DFT results

* non-crystalline In-Zn oxide of metal composition In:Zn = 1:3, metal with a share of the trapped electrons at an O vacancy (charge 0): r2SCAN ΔSCF (remark: not checked against measurements; a learned potential made the glass; some sites may ionize in a larger cell; some sites aren't minima in HSE06; some sites include a lasting rearrangement of the glass) core-level Zn 2p binding-energy shift (relative to its element's mean in the defect-free film, mean over 16 sites where that is Zn) 0.10 eV, core-level Zn 2p binding-energy shift (relative to its element's mean in the defect-free film, lowest of 16 sites where that is Zn) -0.24 eV, core-level Zn 2p binding-energy shift (relative to its element's mean in the defect-free film, highest of 16 sites where that is Zn) 0.54 eV, scatter (1σ) of the core-level Zn 2p binding-energy shift (over 16 sites where that is Zn) 0.22 eV
* amorphous Ga-Zn oxide (Ga:Zn = 1:5), Zn atom (neighbours O at 1.92, 2.00 and 2.09 Å; H at 1.67 Å; nearest metal Zn at 2.87 Å; 1.67 Å from the defect) at an O vacancy holding two H (charge +2; as one H on metal and a hydroxyl; the missing O was bonded to 4 Zn; nearest metals Zn at 1.9 Å, Zn at 1.9 Å, Zn at 2.3 Å, Zn at 2.9 Å and Zn at 3.1 Å): HSE06 ΔSCF on r2SCAN geometries (remark: not checked against measurements; a learned potential made the glass; without the cell's charged background, about 0.2 eV higher per unit of positive charge) core-level Zn 2p binding-energy shift (relative to its element's mean in the defect-free film) 1.02 eV